{"compound": "RbTiSn₂Cl₈ (rubidium titanium tin chloride)", "space_group": "P-1", "method": "r²SCAN+U+rVV10", "formation energy per atom [eV/atom]": -1.58}
{"compound": "ClIO", "space_group": "P2₁/c", "method": "HSE", "calculated E_gap [eV]": 2.54}
{"compound": "γ-manganese(IV) oxide", "space_group": "C2/m", "method": "r²SCAN+U shifted to the HSE06 gap", "calculated absorption threshold measured from the band-gap energy [eV]": 0.41, "lowest photon energy with direct absorption coefficient α_dir ≥ 10 μm⁻¹ [eV]": 3.29, "direct contribution to the absorption coefficient at 589 nm [per μm]": 0.00, "ideal solar conversion efficiency of a 0.5 micron thick PV cell without phonon-assisted absorption [%]": 7.2}
{"compound": "Ca₃O₁₈Sc₂Se₆", "space_group": "R-3c", "method": "r²SCAN", "E(VB) − E(VB−1) [eV]": 0.00}